First-principles data

At the HSE06 hybrid DFT level, Mg2AgZn2Hg in C2/m (remark: without LO-TO splitting) shows a highest zone-center phonon frequency of 245 cm⁻¹.